Computed values

When VPd5Ag2 in I4/mmm is calculated with r2SCAN (remark: metallic, and in good metals electrons carry most of the heat), the K/G is 2.75, the vl is 4.64 km s⁻¹, the vt is 2.29 km s⁻¹, the average sound speed v_avg is 2.57 km s⁻¹, the T_Debye is 309 K and the κph,min is 0.83 W m⁻¹ K⁻¹. When C12H10Cl2CsN2O4 in P-1 is calculated with r²SCAN+rVV10, the electron effective mass m* is 1.80 m_e. When BaPtCd2 in Cmcm is calculated with r2SCAN, the E_f is -0.60 eV atom⁻¹. We ran r2SCAN on SrBe2N2 in I4/mcm and found that its electron DOS effective mass is 0.48 m_e, its NC (300 K) is 8.4e+18 per cm³, its energy separation to the next conduction band is 1.13 eV, its hole effective mass mp* is 2.4 m_e, its hole DOS effective mass is 6.6 m_e and its Nv at 300 K is 4.2e+20 per cm³. When Sr3CaPt2 in C2/m is calculated with r2SCAN, the Sr 4d PDOS at EF (states/eV/Sr atom) is 0.31, the Ca 3d PDOS at EF (states/eV/Ca atom) is 0.20 and the Pt 5d PDOS at EF (states/eV/Pt atom) is 0.047. We ran r2SCAN on Cu6ZnGa2 in C2/m and found that its 400–700 nm absorption cross section per volume of a sphere in water in the small-particle limit is 21 μm²/μm³ and its 700–1350 nm absorption cross section per volume of a sphere in water in the small-particle limit is 2.0 μm²/μm³. When AcOAt in P4/nmm is calculated with r²SCAN+rVV10, the E_f is -2.97 eV atom⁻¹. When MoZnSn4 in I4/mcm is calculated with r2SCAN, the unsigned quadrupole coupling constant (QCC) of Zn is 27.3 MHz, the highest ν_NQR(Zn) is 8.18 MHz, the tin electric field gradient (Vzz) is -18.1 ×10²¹ V/m² and the asymmetry parameter of the electric field gradient at Sn is 0.80.